{"compound": "bare wurtzite ZnO(101̄0)", "system": "ordered monolayer of the carboxylic acid C13H10O2 (R-COOH → RCOO* + H*, R = biphenyl-4-yl, H* on a surface anion), 3.98 × 10¹⁴ molecules/cm², 2 per cell", "method": "rev-vdW-DF2", "average number of molecule–surface bonds [per molecule]": 2, "average adsorbate–substrate bond length d(O–Zn) [Å]": 2.08}
{"compound": "clean RuO₂(110) surface", "system": "ordered monolayer of the amine C6H7N (R-NH2 → RNH2*, R = phenyl), 2.55 × 10¹⁴ molecules/cm², 1 per cell", "method": "rev-vdW-DF2", "remark": "r2SCAN+rVV10's magnetism here may be an artefact; without spin, though the layer may be magnetic", "average number of molecule–surface bonds [per molecule]": 1, "adsorbate–substrate bond distance r(N–Ru) [Å]": 2.17}
{"compound": "bare Mo(110) surface", "system": "ordered monolayer of the carboxylic acid C8H8O2 (R-COOH → RCOO* + ½ H2, R = benzyl), 4.09 × 10¹⁴ molecules/cm², 2 per cell", "method": "rev-vdW-DF2", "remark": "a carboxylate has bent over, and binds through its carbon too", "average number of molecule–surface bonds [per molecule]": 6, "average adsorbate–substrate bond length d(O–Mo) [Å]": 2.18, "average adsorbate–substrate bond length d(C–Mo) [Å]": 2.43}
{"compound": "bare Ag(111) surface", "system": "ordered monolayer of C6H6O (R-OH → RO* + ½ H2, R = phenyl), 3.47 × 10¹⁴ molecules/cm², 1 per cell", "method": "rev-vdW-DF2", "average number of molecule–surface bonds [per molecule]": 2, "average adsorbate–substrate bond length d(O–Ag) [Å]": 2.30}
{"compound": "bare W(110) surface", "system": "ordered monolayer of the phosphonic acid C6H2F5O3P (R-PO(OH)2 → RPO3H* + ½ H2, R = pentafluorophenyl), 2.83 × 10¹⁴ molecules/cm², 1 per cell", "method": "rev-vdW-DF2", "average number of molecule–surface bonds [per molecule]": 3, "average adsorbate–substrate bond length d(O–W) [Å]": 2.26}
{"compound": "clean AlN(101̄0) surface", "system": "ordered monolayer of the carboxylic acid C8H8O2 (R-COOH → RCOO* + H*, R = benzyl, H* on a surface anion), 3.24 × 10¹⁴ molecules/cm², 1 per cell", "method": "rev-vdW-DF2", "average number of molecule–surface bonds [per molecule]": 2, "average adsorbate–substrate bond length d(O–Al) [Å]": 1.88}
{"compound": "bare monoclinic HfO2(001)", "system": "ordered monolayer of the thiol C6HF5S (R-SH → RS* + H*, R = pentafluorophenyl, H* on a surface anion), 3.79 molecules per nm², 2 per cell", "method": "rev-vdW-DF2", "average number of molecule–surface bonds [per molecule]": 1.5, "average adsorbate–substrate bond length d(S–Hf) [Å]": 2.70}
{"compound": "uncovered (110) surface of TiO₂ with the rutile structure", "system": "ordered monolayer of the carboxylic acid C7HF5O2 (R-COOH → RCOO* + H*, R = pentafluorophenyl, H* on a surface anion), 2.61 × 10¹⁴ molecules/cm², 1 per cell", "method": "rev-vdW-DF2", "remark": "sensitive to the slab's thickness", "average number of molecule–surface bonds [per molecule]": 2, "average adsorbate–substrate bond length d(O–Ti) [Å]": 2.09}